{"formula": "CaB2C6 (001)", "sg": "Cmmm", "xc": "r2SCAN+rVV10", "surface energy [J/m2]": 1.04}
{"formula": "HfCd7Sb16 (231)", "sg": "I222", "xc": "r2SCAN+rVV10", "surface energy [J/m2]": 0.46}
{"formula": "MgNi27Si26", "sg": "Pm-3m", "case": "(211) surface, no spin", "xc": "DFT-r2SCAN", "remark": "perhaps lowered by a distortion", "surface energy [J/m2]": 0.72}
{"formula": "Ba2CuO2I (001)", "sg": "P21/m", "xc": "r2SCAN+rVV10", "surface energy [J/m2]": 0.41}